| Crystal | Symmetry | System | Method | Remark | Result |
|---|---|---|---|---|---|
| wurtzite GaN | P63mc | F on N's site next to Ge on Ga's site, in its lowest form at each charge | HSE | not checked against measurements | change in formation energy at a hydrostatic volume change of -1.5% (charge +1, Fermi level at the valence band top) 106 meV; change in formation energy at a hydrostatic volume change of +1.5% (charge +1, Fermi level at the valence band top) -108 meV; change in formation energy at -2% biaxial strain in the (001) plane (charge +1, Fermi level at the valence band top) 264 meV; change in formation energy at +2% biaxial strain in the (001) plane (charge +1, Fermi level at the valence band top) -234 meV; change in formation energy at -1% strain under uniaxial stress along [100] in the most favourable orientation (charge +1, Fermi level at the valence band top) 50 meV; change in formation energy at +1% strain under uniaxial stress along [100] in the most favourable orientation (charge +1, Fermi level at the valence band top) -47 meV |
| zero-bias MIM junction of FE Hf0.5Zr0.5O2(001) (Pca2_1) with Mo(110) on both sides | - | film of 8 cation layers, cation-ordered alloy, lattice-matched bcc Mo, sharp interfaces and one domain, cubic fluorite as the P = 0 reference, first metal plane of the top electrode made of Ru | r2SCAN+rVV10 | not checked against measurements; an electrode reconstructed | difference between the polarities in the two interfaces' mean electron barrier (polarized up minus down) 0.48 eV; energy difference between the polarities (polarized up minus down) -0.76 J/m²; voltage on the top electrode that makes both polarities equally stable (to first order) 0.67 V |
| anatase TiO2(001) with a terminal hydroxyl coverage of 4.7 OH/nm² | - | reaction O-H* + TiCp2Cl2 → O-Ti(C5H5)2Cl* + HCl (first ligand exchange), surface supercell of 1.28 nm² | rev-vdW-DF2//r2SCAN+rVV10 | r2SCAN+rVV10 missed its lab check on barriers; a lower path may exist | transition-state energy (relative to the separated reactants) 0.31 eV; reverse barrier (from an intermediate) 1.25 eV |
| C diffusion along the Mo Σ13(510)[001] symmetric tilt GB (bcc) | - | - | RPBE | the same calculation in r2SCAN missed its lab check | energy of the substitutional C above the most stable state of C there 1.58 eV; energy of the interstitial C above the most stable state of C there 0.00 eV |